With PBEsol, we obtain for In2BBi3 in Cm a density of 9.440 g/cm3, an average nearest-neighbour interatomic distance of 2.623 Å, a unit-cell edge length a of 5.761 Å, a length of lattice vector b of 5.454 Å, a lattice constant c of 10.07 Å and an angle β between the conventional lattice vectors a and c of 105.3 deg.
With PBEsol, we obtain for NdSF in Cmme a density of 6.298 g/cm3, an average nearest-neighbour interatomic distance of 2.610 Å, a unit-cell edge length a of 5.502 Å, a length of lattice vector b of 5.504 Å, a lattice constant c of 6.802 Å and an average of the 13 shortest interatomic distances from the S site of 3.100 Å. In the lab, NdSF (tetragonal PbFCl type, P4/nmm) shows a density of 6.1 g/cm³ (298 K, directly measured, not X-ray).
With r2SCAN, we obtain for CaGaAlSe4 in Cmcm a density of 4.074 g/cm3, an average nearest-neighbour interatomic distance of 2.472 Å, a unit-cell edge length a of 7.910 Å, a length of lattice vector b of 11.90 Å, a lattice constant c of 7.840 Å and a mean bond length at the Se site for 2-fold coordination of 2.411 Å.
With r2SCAN, we obtain for Zr2InGa in P4/mmm a density of 7.519 g/cm3, an average nearest-neighbour interatomic distance of 2.958 Å, a unit-cell edge length a of 3.084 Å, a lattice constant c of 8.522 Å and an average of the 12 shortest interatomic distances from the Zr site of 3.063 Å.